Calculated properties

Calculations on TaWS2Se2 (space group P-6m2) with PBE (remark: doubtful: it includes the strain energy of another functional's geometry) yield a ΔE<sub>f</sub> of -0.78 eV/atom.